First-principles data

C on O's site with added H near the interface of amorphous Al2O3 on β-Ga2O3(-201), at a depth of 0.8 Å inside the β-Ga2O3, measured from interface 1
functional: TASK
remark: one site in one model; the passivant doesn't stay bonded at the defect; the defect moves or rebonds away from this site; includes a wider rearrangement of the stack; an unsure charge correction; the same calculation in HSE06 missed its lab check
Fermi-level position of the +7/+5 charge-state crossover above the β-Ga2O3 VBM: 1.59 eV